We ran DFT-LDA on PbHfO3 in R3c (remark: doubtful: it includes the strain energy of another functional's geometry) and found that its formation energy is -2.9 eV per atom.

When HfFe5 in Cmmm is calculated with r2SCAN meta-GGA, the formation energy is 0.0 eV per atom.

We ran MACE-MPA-0 (machine-learned potential) on NiCu3Al4 in P4/mmm (remark: doubtful: it relaxed to a cell whose proportions differ from the given one's by over 8%) and found that its formation energy is -0.3 eV per atom.

We ran TPSS on CdPbSTe in Pmm2 and found that its formation energy is -0.4 eV per atom.

When ScNbAs in P4/nmm is calculated with DFT (PBEsol), the formation energy is -0.9 eV per atom.

When Au2SbTe in P-6m2 is calculated with WC, the formation energy is 0.0 eV per atom.

When ZrGa2Ge in I4/mmm is calculated with HSE06 hybrid DFT (remark: doubtful: it includes the strain energy of another functional's geometry), the formation energy is -0.5 eV per atom.

When NbZr3C4 in Pmmm is calculated with SCAN (remark: doubtful: it includes the strain energy of another functional's geometry), the formation energy is -1.0 eV per atom.

We ran PET-OMat-S (machine-learned potential) on Hf3S2Se2Te2 in C2/m (remark: doubtful: it includes the strain energy of another functional's geometry) and found that its formation energy is -1.2 eV per atom.

We ran DFT-LDA on Pt3Si2 in R-3m (remark: doubtful: it includes the strain energy of another functional's geometry) and found that its formation energy is -0.4 eV per atom.

We ran HSE06 hybrid DFT on Mg2Y3Hf in P4/mmm and found that its formation energy is 0.0 eV per atom.

We ran AM05 on Nb2Se5 in Fdd2 (remark: doubtful: it includes the strain energy of another functional's geometry) and found that its formation energy is -0.4 eV per atom.

We ran MS1 on AgScPbO4 in I-4 and found that its formation energy is -1.4 eV per atom.

We ran DFT-LDA on GaAl2PAs2 in I-4m2 (remark: doubtful: it includes the strain energy of another functional's geometry) and found that its formation energy is -0.5 eV per atom.

When W2RuPt in Pmmm is calculated with HSE06 hybrid DFT, the formation energy is -0.2 eV per atom.

When BaPdInSi2 in I4mm is calculated with r2SCAN+SOC, the formation energy is -0.5 eV per atom.